Computed values

r2SCAN+rVV10 run on PbHgSe2 (P3m1) finished: formation energy from the elements = -0.29 eV/atom
PBEsol run on Sc2BiO4Cl (P4/mmm) finished: formation energy from the elements = -2.53 eV/atom
PBE run on HfSi2CGe2 (P3m1) (remark: doubtful: the cells may differ in a second way, such as a distortion that only some of them made, so their differences needn't come from the stated change) finished: formation energy from the elements = 0.20 eV/atom
PBEsol run on SrPd2As2 (P4/nmm) finished: formation energy from the elements = -0.80 eV/atom
PET-OMat-S (machine-learned potential) run on LaAl7N8 (P4/mmm) finished: formation energy from the elements = -0.94 eV/atom
PBEsol run on Si3GeP4SeO (P1) finished: formation energy from the elements = -0.44 eV/atom
WC run on RbBe2BO3F2 (R32) (remark: doubtful: it includes the strain energy of another functional's geometry) finished: formation energy from the elements = -2.85 eV/atom
SevenNet-0 (machine-learned potential) run on ordered Ta0.5Nb0.5W2 (F-43m) finished: formation energy from the elements = -0.13 eV/atom
r2SCAN run on V3AgZn8 (P4/mmm) (remark: doubtful: it includes the strain energy of another functional's geometry) finished: formation energy from the elements = -0.02 eV/atom
PBE+D3(BJ) run on Ga2AlB3P6 (P3m1) finished: formation energy from the elements = 0.10 eV/atom
PBE run on TaTi3Si4 (Pmmm) finished: formation energy from the elements = -0.45 eV/atom
PET-OMat-S (machine-learned potential) run on LiC (P-6m2) finished: formation energy from the elements = 1.54 eV/atom [measured: Li2C2 (orthorhombic, Immm): formation enthalpy = -59.5 kJ/mol, or -0.154 eV/atom (298.15 K)]
PBE run on YScAlN3 (Imm2) (remark: doubtful: it includes the strain energy of another functional's geometry) finished: formation energy from the elements = -1.46 eV/atom
PBE run on PtCoNiSi6 (I4mm) finished: formation energy from the elements = -0.43 eV/atom
SevenNet-0 (machine-learned potential) run on Zn4Te3Se (Pm-3m) finished: formation energy from the elements = -0.24 eV/atom
r2SCAN run on In3GaTe4 (I422) (remark: doubtful: it includes the strain energy of another functional's geometry) finished: formation energy from the elements = -0.30 eV/atom
PBE run on Cd3In2O6 (R3m) finished: formation energy from the elements = -1.16 eV/atom
PBE run on CSi5N8 (I-4) (remark: doubtful: it includes the strain energy of another functional's geometry) finished: formation energy from the elements = -0.52 eV/atom
rev-vdW-DF2 run on Ge2SSe (P21/c) finished: formation energy from the elements = -0.32 eV/atom
PBEsol run on ScAlP2 (R3m) (remark: doubtful: it includes the strain energy of another functional's geometry) finished: formation energy from the elements = -0.68 eV/atom
r2SCAN run on LaBiFe2O6 (R3), ferromagnetic configuration finished: formation energy from the elements = -2.06 eV/atom
r2SCAN run on Ga3BP4 (R3m) (remark: doubtful: it includes the strain energy of another functional's geometry) finished: formation energy from the elements = -0.32 eV/atom
r2SCAN run on Zr2Ti2Ge3Si5 (C2) finished: formation energy from the elements = -0.46 eV/atom
r2SCAN+D3(BJ) run on BiNbC2 (P63mc) finished: formation energy from the elements = 0.68 eV/atom
r2SCAN run on Pt2RuNiSi4 (Pm) (remark: doubtful: it includes the strain energy of another functional's geometry) finished: formation energy from the elements = -0.63 eV/atom
MACE-MPA-0+D3(BJ) (machine-learned potential) run on In2GaAlN4 (P3m1), ordering with P3m1 symmetry, 10% of pairs unlike finished: formation energy from the elements = -0.48 eV/atom
PBE+U run on Ag2MnFeO3 (P212121) finished: formation energy from the elements = -1.04 eV/atom
PBE run on Ta4Cr3Mn5 (P-6m2) finished: formation energy from the elements = -0.17 eV/atom
PBE+D3 run on In4Al2As3Sb3 (P3m1) finished: formation energy from the elements = -0.19 eV/atom
MACE-MPA-0 (machine-learned potential) run on Ba3FeN3 (P63/m) finished: formation energy from the elements = -0.60 eV/atom
PBEsol run on NbIrCoNi (Pmmm) finished: formation energy from the elements = -0.38 eV/atom
WC run on Ti3Zn (Pmm2) finished: formation energy from the elements = -0.04 eV/atom